First-principles data

Formula	Theory	Remark	Migration barrier of the pair of substitutional Nb and a vacancy on Ru sites [eV]
Nb migration in bulk Ru	PBEsol	the same calculation in r2SCAN missed its lab check	2.44